Computed values

Calculations on rock-salt ZrN with r2SCAN meta-GGA (remark: not checked against measurements) yield a share of the projected density of states at the Fermi level (Zr s orbitals) of 1 %, a share of the projected density of states at the Fermi level (Zr d orbitals) of 81 %, a share of the projected density of states at the Fermi level (N s orbitals) of 1 % and a share of the projected density of states at the Fermi level (N p orbitals) of 18 %.